First-principles data

The (010) surface of Cs2LiCuTe2 (Pccm) was studied in DD-RSH-CAM, as a correction to r²SCAN+rVV10, where its depth of the valence band maximum below the vacuum level from DD-RSH-CAM equals 2.38 eV and its depth of the DD-RSH-CAM conduction band minimum below the vacuum level equals -0.24 eV.
triclinic Co16MoO37Te7 (P1) was studied in r²SCAN+U+rVV10, where its exfoliation energy normalised by in-plane area equals 23.7 meV/Å^2.
Ba2(PO4)I (Pbca) was studied in HSE06, where its computed E_gap equals 5.52 eV.
β-SnB4O7 was studied in r2SCAN, where its theoretical density equals 4.44 g/cm^3, its energy relative to the most stable decomposition products equals -1 meV per atom and its cohesive energy of the solid equals 6.36 eV atom⁻¹. Experiment gives SnB4O7 (Pmn21) a density of 4.44 g/cm³ (β, calculated from X-ray cell).
tetragonal GaAg9Ru10Zr5Sc10 (I4) was studied in PBEsol, where its E_form equals -0.51 eV atom⁻¹.
orthorhombic HfNa2GeO5 (Cmc21) was studied in r²SCAN+rVV10, where its E_form equals -2.60 eV atom⁻¹.
Within HSE06, cubic AgSrAsS3 (P213) is found to have a computed minimum direct band gap of 3.79 eV.
orthorhombic mercury tin sulfide (HgSn7S8) (Pmc21) was studied in HSE06, where its computed Eg (with SOC) equals 1.31 eV.
Within r2SCAN, triclinic Hf6TeO14 (P-1) (face: (3 1 -1)) is found to have a proportion of the surface exposed as {31−1} planes in the Wulff construction of 14 %.
hexagonal Sc-Ru compound Sc5Ru3 (P63/mcm) was studied in r2SCAN, where its rigidity modulus equals 39 GPa and its Young's modulus E equals 105 GPa.
Within r²SCAN+rVV10, AgAsS2 (P-1) is found to have a theoretical density of 4.71 g/cm^3, an energy relative to the most stable decomposition products of 17 meV per atom and a cohesive energy of the solid of 3.26 eV atom⁻¹. Experiment gives AgAsS2 (smithite, C2/c) a density of 4.9 g/cm³.
Within r2SCAN, a neutral missing N atom (v_N) in cubic scandium zirconium nitride (ScZr3N4) (Pm-3m) (N-rich growth conditions) is found to have a defect formation enthalpy ΔHf of 3.70 eV.
Within r2SCAN, the (010) surface of K5La4HO8 (P-1) is found to have a γ_surf of 0.69 J/m2.
Within r2SCAN, WMoO6 (P-1) is found to have a theoretical density of 5.87 g/cm^3, an energy relative to the most stable decomposition products of 8 meV per atom and a cohesive energy of the solid of 6.01 eV atom⁻¹.
Within RPA, on RPBE's structures, the (100) facet of monoclinic nickel iridium germanide (NiIrGe2) (P21/c) is found to have an E_ads(H) from the RPA of -0.28 eV.
rhombohedral neodymium aluminum fluoride (NdAlF6) (R-3) was studied in r2SCAN (remark: 4f moments left out), where its net magnetic moment μ equals 0.00 μB/atom.
Within r2SCAN, tetragonal RuLaSiH (P4/nmm) is found to have a computed E_gap of 0.00 eV.
orthorhombic ordered CdSn0.6Ge0.4N2 (Pna21) was studied in HSE06, where its computed minimum direct band gap equals 1.32 eV and its computed Eg (with SOC) equals 1.32 eV.
Within r2SCAN, orthorhombic zinc beryllium telluride (ZnBeTe2) (Pna21) is found to have a bulk modulus B of 54 GPa.
Pb10Ir6O27 (R3m) was studied in r2SCAN, where its rigidity modulus equals 72 GPa and its Young's modulus E equals 183 GPa.
The (100) facet of monoclinic In18GeSb6S35 (Pm) was studied in r2SCAN (remark: perhaps lowered by a distortion), where its γ_surf equals 0.25 J/m2.
tetragonal tungsten technetium silicide (W8TcSi) (P4/nmm) was studied in r2SCAN, where its bulk modulus B equals 308 GPa.
Within r²SCAN+rVV10, orthorhombic cesium magnesium telluride (Cs2MgTe2) (Ibam) is found to have a net magnetic moment μ of 0.00 μB/atom.
triclinic Zn3B2O6 (P-1) was studied in r²SCAN+rVV10, where its energy separation to the next conduction band at the CBM equals 2.11 eV, its minimum energy spacing between the highest and second-highest valence bands near the band edge equals 0.05 eV, its mh* along the lightest direction equals 2.19 m0, its largest principal effective mass of holes equals 14.51 m0, its absolute VBM offset between spin channels equals 0.00 eV and its VB1–VB2 splitting at the VBM equals 0.29 eV.
Al6TeO12 (R-3) was studied in r2SCAN, where its rigidity modulus equals 123 GPa and its Young's modulus E equals 315 GPa.
trigonal GeSb2Br2 (P-3m1) was studied in HSE06, where its computed E_gap equals 0.98 eV.
Within r2SCAN, BaZr2Si8N14 (P3m1) is found to have a rigidity modulus of 126 GPa and a Young's modulus E of 316 GPa.
The H interstitial (H_i) in tellurantimony (Sb2Te3) was studied in the study of a defect (r²SCAN+rVV10, against HSE06's band edges), where its defect formation energy at mid-gap under the most favorable growth conditions equals 1.74 eV.
The (31-2) facet of monoclinic ordered RhIn0.8Al0.2 (C2/m) was studied in RPBE, where its DFT-RPBE adsorption energy E_ads of O equals 0.28 eV, its E_ads of CO (RPBE) equals -1.58 eV and its RPBE adsorption energy difference ΔE_O − ΔE_CO equals 1.86 eV.
trigonal MgSi4C4O (P-3m1) was studied in r²SCAN+rVV10, where its bulk modulus B equals 207 GPa.
orthorhombic lithium tin telluride (Li2SnTe2) (Pnma) was studied in r²SCAN+rVV10, where its V/N equals 27.1 Å³ per atom.
Within vdW-DF3-opt2, monoclinic tantalum tungsten rhenium sulfide (TaW2ReS8) (Cm) is found to have a sliding barrier ΔE_slide of 2.32 meV/Å^2.